First-principles data

When orthorhombic ordered Hf₀.₅Ti₀.₅NbO₄ (Cmm2, no. 35) is calculated with LDA, the largest single-site spin moment (m_max) is 0.001 μ_B.

When Cu2ZnSnO4 (P4mm) is calculated with LDA (remark: doubtful: it includes the strain energy of another functional's geometry), the ΔEf is -1.0 eV per atom.

We ran PBE on SrCaNCl (R3m) (+2.4% biaxial strain in the (0001) plane) and found that its frequency of the lowest Γ-point optical mode (negative values denote imaginary frequencies) is 101.8 cm-1 and its orientationally averaged electronic relative permittivity εr,∞ is 4.652.

We ran PBEsol on monoclinic ordered Mg₀.₂₅Cd₀.₅Hg₀.₂₅Se (Cm, no. 8) and found that its mean atomic volume is 28 Å^3/atom.

When L10 PdPt is calculated with PBE, the calculated VBM–CBM gap is 0.0 eV.

When monoclinic Ti₃SiO₈ (P2/m, no. 10) is calculated with PBEsol, the calculated VBM–CBM gap is 1.5 eV.

When a nanosheet of Hf₃S₅Te (in-plane εxx = εyy = +6%) is calculated with PET-OMat-S+D3(BJ) (machine-learned potential), the frequency of the lowest Γ-point optical mode (negative values denote imaginary frequencies) is 50.81 cm-1.

We ran MEAM (force field) on trigonal Co₃Cu (P3̄m1, no. 164) (ε_biax = +1.5% in the (112̄0) plane) and found that its ΔE vs. the undeformed cell is 4.899 meV atom⁻¹ and its average in-plane stress (tensile positive) is 4.580 GPa.

When a nanosheet of ZrNCl (uniaxially strained in-plane by +1.5%, normal to a shortest lattice vector) is calculated with r2SCAN, the ionization potential (IP) is 7.0 eV.

We ran PBE on monoclinic W₂Mo₅CrN₈ (Pm, no. 6) (uniaxially strained by -3% along [010]) and found that its density of states within about 0.4 eV of the Fermi energy is 0.428 states/eV per atom.

When trigonal MgCdZnTe₃ (P3m1, no. 156) is calculated with PBE, the incompressibility is 37 GPa.

We ran mBJ on tetragonal HfSn₃O₈ (P4̄m2, no. 115) (same cell size and shape as HfZr₃O₈) and found that its calculated VBM–CBM gap is 2.8 eV.

When orthorhombic Ti₂NbVO₈ (Pmmm, no. 47) (ε_biax = -2% in the (100) plane) is calculated with SevenNet-0 (machine-learned potential), the mean atomic volume is 11 Å^3/atom.

When trigonal GeSi₅C₆ (P3m1, no. 156) (same cell size and shape as SnSi₅C₆) is calculated with HSE06@PBE, the calculated direct band gap is 4.081 eV.

We ran PBEsol on trigonal Ge₃N₄ (P31c, no. 159) and found that its lattice parameter along the a axis is 8.230 angstrom, its lattice parameter c is 5.951 angstrom, its crystallographic density Dx is 5.212 g/cm3 and its average nearest-neighbor distance ⟨dNN⟩ is 1.836 angstrom. Experiment gives Ge3N4 (P31c) a = 8.202, c = 5.941 Å (α) and a density of 5.25 g/cm³ (α).

We ran r2SCAN on orthorhombic FeCo₂Ni₄Au (Pmm2, no. 25) (ε_biax = +2% in the (100) plane) and found that its density of states within about 0.2 eV of the Fermi energy is 0.672 states/eV per atom, its spin polarization near the Fermi level is -57.38 % and its largest single-site spin moment (m_max) is 3.040 μ_B.

We ran PW91 on Na2Li3F5 (I4/mmm) (+3% biaxial strain in the (001) plane, other dimensions held) (remark: doubtful) and found that its direction-averaged hole mass mh (harmonic mean) is 3.485 mₑ.

We ran CHGNet 0.3.0 (machine-learned potential) on Pb4SeTe3 (R-3m) and found that its mean atomic volume is 34 Å^3/atom.

We ran r2SCAN+D3(BJ) on trigonal MgGeN₂ (P3m1, no. 156) (uniaxially strained by -1.6% along [0001]) and found that its ΔE vs. the undeformed cell is 2.678 meV atom⁻¹ and its σ (uniaxial, tension positive) is -4.323 GPa.

When rhombohedral ordered Mg₀.₂Zn₀.₈O (R3m, no. 160) is calculated with PBE+D3(BJ), the direction-averaged hole mass mh (harmonic mean) is 0.547 mₑ.

When B4 MgO (under biaxial strain of +3% in the (112̄0) plane, other dimensions fixed) is calculated with PBEsol, the effective mass of electrons is 0.33 mₑ.

When trigonal In₄GaAlP₆ (P3m1, no. 156) is calculated with PET-OMAD-S (machine-learned potential) (remark: without LO-TO splitting), the ω_max(Γ) is 423 cm-1.

We ran WC on rhombohedral PbZnTe₂ (R3̄m, no. 166) (same cell size and shape as PbCdTe₂) and found that its mean magnitude of the group velocity on the Fermi surface is 4.873 10⁵ m/s.

We ran MACE-MPA-0 (machine-learned potential) on Co2Ni2Cu4Al7 (P3m1) (remark: without LO-TO splitting) and found that its ω_max(Γ) is 347 cm-1.

We ran rVV10 on monoclinic ZnSiSe₃ (Cm, no. 8) (remark: doubtful) and found that its direction-averaged hole mass mh (harmonic mean) is 0.523 mₑ.

When cubic Cs₂ScTlCl₆ (Fm3̄m, no. 225) (ε_biax = +0.8% in the (001) plane) is calculated with MACE-MPA-0 (machine-learned potential), the ΔE vs. the undeformed cell is 0.651 meV atom⁻¹ and the average in-plane stress (tensile positive) is 0.360 GPa.

When trigonal HfZrTiN₃ (P3m1, no. 156) (same cell size and shape as HfZrVN₃) is calculated with AM05, the density of states within about 0.2 eV of the Fermi energy is 0.313 states/eV per atom.

When SiC (P-6m2) (+1% uniaxial strain along [1-100]) is calculated with rev-vdW-DF2, the calculated direct band gap is 1.786 eV. As measured, unstrained SiC (cubic, F-43m) has a smallest direct gap of 6.0 eV (300 K).

We ran PBEsol on trigonal Y₂GaN₃ (P3̄m1, no. 164) (P = 10 GPa) and found that its incompressibility is 222 GPa.

When Heusler Co₂MnGa is calculated with PBEsol, the density of states within about 0.2 eV of the Fermi energy is 0.545 states/eV per atom, the mean magnitude of the group velocity on the Fermi surface is 2.030 10⁵ m/s, the spin polarization near the Fermi level is 76.17 %, the largest single-site spin moment (m_max) is 2.658 μ_B, the intraband plasma frequency ωp (isotropic average) is 2.160 eV and the (ρλ)_avg over directions is 26.05 10⁻¹⁶ Ω m². When Co2MnGa (Fm-3m) is measured, the ordered moment is 3 μB (L21, for Mn).

When trigonal NiMo₂ (P3̄m1, no. 164) is calculated with SevenNet-0 (machine-learned potential) (remark: without LO-TO splitting), the ω_max(Γ) is 202 cm-1.

When orthorhombic Ta₂O₅ (Pmm2, no. 25) (under biaxial strain of -3% in the (001) plane, other dimensions fixed) is calculated with r2SCAN, the average nearest-neighbor distance ⟨dNN⟩ is 1.904 angstrom, the shortest O–neighbor distance in the first coordination shell is 1.883 angstrom and the distance from oxygen to the furthest atom in its first coordination sphere is 2.170 angstrom.